Calculated properties

cubic AcAg in Pm-3m was studied in DFT-r2SCAN, where its net spin moment equals 0.00 μ_B/atom.

alpha-sodium trioxovanadate(V) was studied in DFT-r2SCAN, where its enthalpy of formation equals -2.50 eV per atom. In experiments on it, the formation enthalpy is -1151 kJ/mol (298 K).

orthorhombic BaRu2B2 in Fddd was studied in DFT-r2SCAN, where its enthalpy of formation equals -0.25 eV per atom.

LaSI in Pbca was studied in r2SCAN+rVV10, where its mean atomic volume equals 31.8 Å³ per atom.